Calculated properties

r²SCAN predicts that ordered ZrTa0.5Nb0.5N2 [#25] ((001) in-plane biaxial strain of +2%) has an electronic density of states near the Fermi level (within about 0.2 eV) of 0.320 states/eV per atom, an energy difference ΔE with respect to the unstrained lattice of 16.93 meV atom⁻¹ and a mean in-plane stress σ∥ (positive = tensile) of 11.81 GPa.
GGA-PBEsol gives C5Si4Ta [#156] ((0001) in-plane biaxial strain of -1.5%) an electronic density of states near the Fermi level (within about 0.2 eV) of 0.317 states/eV per atom, an energy difference ΔE with respect to the unstrained lattice of 8.628 meV atom⁻¹ and a mean in-plane stress σ∥ (positive = tensile) of -8.179 GPa.
GGA-PBEsol predicts that lanthanum rhodium arsenide (LaRhAs) [#109] (+1.5% [110] uniaxial strain) has an electronic density of states near the Fermi level (within about 0.2 eV) of 0.553 states/eV per atom, an energy difference ΔE with respect to the unstrained lattice of 1.345 meV atom⁻¹ and a tension-positive uniaxial stress of 1.363 GPa.
GGA-PBE predicts that a 2D sheet of ReSSe has an electronic density of states near the Fermi level (within about 0.2 eV) of 0.686 states/eV per atom and an average in-plane Young's modulus Y2D of 91.09 N/m.
LDA gives cubic rhenium trioxide an electronic density of states near the Fermi level (within about 0.2 eV) of 0.206 states/eV per atom and an average Fermi velocity of 9.124 10⁵ m/s.
LDA predicts that titanium nitride (uniaxial ε_[110] = +1.5%, ε⊥ = 0) has an electronic density of states near the Fermi level (within about 0.2 eV) of 0.395 states/eV per atom, an average Fermi velocity of 7.391 10⁵ m/s, an energy difference ΔE with respect to the unstrained lattice of 3.786 meV atom⁻¹ and a tension-positive uniaxial stress of 8.583 GPa.
LDA predicts that intermetallic Li2AuGa [#216] (at 5 GPa) has an electronic density of states near the Fermi level (within about 0.2 eV) of 0.271 states/eV per atom and an average Fermi velocity of 11.00 10⁵ m/s.
GGA-PBEsol predicts that V4CN3 [Pm-3m] (-3.6% uniaxial strain along [001]) has an electronic density of states near the Fermi level (within about 0.2 eV) of 0.705 states/eV per atom and a tension-positive uniaxial stress of -29.29 GPa.
GGA-PBEsol gives titanium vanadium oxide (TiVO4) [#65] an electronic density of states near the Fermi level (within about 0.2 eV) of 0.461 states/eV per atom, a spin polarization near the Fermi level of 97.40 % and a maximum spin magnetic moment on a single atom of 0.735 Bohr magnetons.
r²SCAN gives β-FeB [Pnma] an electronic density of states near the Fermi level (within about 0.2 eV) of 0.777 states/eV per atom.
GGA-PBE gives lanthanum yttrium cobalt phosphide (LaYCo4P4) [#12] (ISPIN = 1) an electronic density of states near the Fermi level (within about 0.2 eV) of 1.222 states/eV per atom and an energy difference ΔE relative to the calculation started from ferromagnetic (FM) order of 76.58 meV per Co atom.
GGA-PBEsol predicts that intermetallic MnCoPdNi [#47] has an electronic density of states near the Fermi level (within about 0.2 eV) of 1.234 states/eV per atom, an average Fermi velocity of 2.397 10⁵ m/s, a spin polarization near the Fermi level of -9.66 % and a maximum spin magnetic moment on a single atom of 3.060 Bohr magnetons.
GGA-PBEsol predicts that magnesium cobalt oxide (MgCo2O3) [#156] (at 16 GPa) (remark: doubtful) has an electronic density of states near the Fermi level (within about 0.2 eV) of 0.620 states/eV per atom and a spin polarization near the Fermi level of -23.99 %.
PW91 gives Ge3C [P-4m2] (-1% uniaxial strain along [100]) an electronic density of states near the Fermi level (within about 0.2 eV) of 0.114 states/eV per atom.
GGA-PBE gives vanadium tantalum niobium carbide (VTaNbC3) [#156] an electronic density of states near the Fermi level (within about 0.2 eV) of 0.401 states/eV per atom.
GGA-PBE gives GeMoSi [#107] (+2.4% biaxial strain in (110), no Poisson relaxation) an electronic density of states near the Fermi level (within about 0.2 eV) of 0.164 states/eV per atom and an average Fermi velocity of 4.044 10⁵ m/s.
GGA-PBEsol gives titanium vanadium oxide (Ti3VO6) [#6] (-1% [010] uniaxial strain) an electronic density of states near the Fermi level (within about 0.2 eV) of 0.455 states/eV per atom, a maximum spin magnetic moment on a single atom of 0.189 Bohr magnetons, an energy difference ΔE with respect to the unstrained lattice of 1.044 meV atom⁻¹, a tension-positive uniaxial stress of -2.819 GPa and a spin polarization near the Fermi level of 4.94 %.
LDA predicts that NbS4Sb [#187] ((0001) in-plane biaxial strain of -1%) has an electronic density of states near the Fermi level (within about 0.2 eV) of 0.598 states/eV per atom, an energy difference ΔE with respect to the unstrained lattice of 2.322 meV atom⁻¹ and a mean in-plane stress σ∥ (positive = tensile) of -1.941 GPa.
SCAN gives copper thallium telluride (Cu2TlTe2) [#139] an electronic density of states near the Fermi level (within about 0.2 eV) of 0.304 states/eV per atom.
r2SCAN+rVV10 gives CdGeSe2 [#99] an electronic density of states near the Fermi level (within about 0.2 eV) of 0.200 states/eV per atom and an average Fermi velocity of 4.045 10⁵ m/s.
LDA predicts that intermetallic AgAuNi4Sn4 [#6] (-1.2% [010] uniaxial strain) has an electronic density of states near the Fermi level (within about 0.2 eV) of 0.353 states/eV per atom, an energy difference ΔE with respect to the unstrained lattice of 0.797 meV atom⁻¹ and a tension-positive uniaxial stress of -1.524 GPa.
rVV10 predicts that zirconium diselenide [#225] has an electronic density of states near the Fermi level (within about 0.2 eV) of 0.651 states/eV per atom, an average Fermi velocity of 2.627 10⁵ m/s and a relative energy E_rel (reference: P21/c structure) of 225.3 meV atom⁻¹.
GGA-PBEsol predicts that intermetallic Na6ZnGa2 [#12] has an electronic density of states near the Fermi level (within about 0.2 eV) of 0.387 states/eV per atom.
rev-vdW-DF2 predicts that cobalt(II) iodide [#164] (at 1 GPa) has an electronic density of states near the Fermi level (within about 0.2 eV) of 0.779 states/eV per atom, an average Fermi velocity of 2.635 10⁵ m/s, a spin polarization near the Fermi level of 97.41 % and a maximum spin magnetic moment on a single atom of 0.907 Bohr magnetons.